GeCr2SiTe6 (space group No. 146), nanosheet, 2 layers by PBE+D3(BJ) => net spin moment 0.60 μ_B/atom
CeRuPO (space group P4/nmm) by PBEsol => volume 15.5 Å³ per atom
TiO2 (space group No. 74), neutral titanium vacancy, under +3% of biaxial strain in the (100) plane, 30-atom cell by PBEsol => mean radial displacement of the defect's first coordination shell (positive outward) 0.235 angstrom, max. displacement of host atoms 0.538 angstrom
Cd3InGaSnO8 (space group No. 8) by PBEsol (remark: doubtful: it includes the strain energy of another functional's geometry) => mixing enthalpy with respect to Cm Cd3Ga2SnO8 and Cm Cd3In2SnO8 -8.876 meV per atom
(110)-oriented rock salt MnO surface (space group No. 225), 9.4 Å film by MACE-MPA-0 (machine-learned potential) (remark: not the ground state) => surface energy per unit area 1.30 J/m²
TiVRuC (space group No. 164), selenium-for-carbon substitution (next to 6 Ti), 1 in 8 by PBEsol => DOS within ~0.4 eV of EF 0.712 states/eV per atom
ScInN2 (space group No. 10) by r2SCAN => a-axis lattice constant 5.588 angstrom, unit cell dimension b 3.257 angstrom, unit-cell edge length c 7.971 angstrom, lattice angle β of the conventional cell 90.64 degrees
(11-20)-oriented In2Al5 surface (space group No. 166), 6.2 Å film by optB88-vdW => vacuum work function 4.01 eV